First-principles data

- YNi$_4$B (P6/mmm, No. 191): r²SCAN unscreened plasma frequency 3.57 eV, v$_F$,rms 4.05 ×10⁵ m/s, ρ$_{0λ}$ product 16.4 ×10⁻¹⁶ Ω m², plasma frequency along the direction where it is lowest 2.73 eV, maximum Drude plasma frequency 4.83 eV, resistivity scaling figure of merit ρλ for the best axis 9.38 ×10⁻¹⁶ Ω m²